Ba4SrFe5O15 (space group P4/mmm) / r2SCAN+U / net moment: 0.80 μB per atom
CsYbTe4 (space group P4/nbm) / r2SCAN+rVV10 / elastic constant (C11): 56.1 GPa / elastic constant (C12): 27.6 GPa / elastic constant (C13): 14.1 GPa / elastic constant (C33): 44.1 GPa / elastic constant (C44): 12.4 GPa / elastic constant (C66): 37.5 GPa
PtTiS4 (space group C2/m) / r2SCAN+rVV10 shifted to the HSE06 gap / calculated onset above band gap: 0.16 eV / onset of direct absorption at 10 per μm: 1.55 eV / direct absorption at 589 nm: 28 per μm / efficiency of an ideal solar cell 0.5 μm thick by direct absorption: 27.1 %
Rb3DyBi2S6 (space group C2/m) / r2SCAN+rVV10 / electrons per atom (filled shells, Rb 4p): 6.0 / band centre from the valence band top (filled shells, Rb 4p): -10.43 eV / electrons per atom (filled shells, Dy 5d): 1.8 / electrons per atom (filled shells, Bi 6s): 2.0 / band centre from the valence band top (filled shells, Bi 6s): -9.50 eV / electrons per atom (filled shells, Bi 6p): 2.1
Fe2IrPt (space group I4/mmm) / r2SCAN meta-GGA / elastic constant (C11): 322 GPa / elastic constant (C12): 174 GPa / elastic constant (C13): 197 GPa / elastic constant (C33): 332 GPa / elastic constant (C44): 144 GPa / elastic constant (C66): 167 GPa
Sc2CoRh (space group Fm-3m) / r2SCAN meta-GGA / interband ε2 (0.5 eV): 48 / interband ε2 (0.75 eV): 39 / interband ε2 (1 eV): 22 / interband ε2 (1.25 eV): 19 / interband ε2 (1.5 eV): 22 / interband ε2 (2 eV): 19
Sr2Cu4SnSb3 (space group P-4m2) / r2SCAN meta-GGA / field gradient Vzz (Sr): 1.97 ×10²¹ V/m² / field gradient's asymmetry (Sr): 0.41 / quadrupole coupling size (Sr): 14.5 MHz / highest NQR line (Sr): 2.38 MHz / field gradient Vzz (Sn): -24.4 ×10²¹ V/m² / field gradient's asymmetry (Sn): 0.00
ZrIrAl5 (space group P4/mmm) / r2SCAN meta-GGA / calculated band gap: 0.00 eV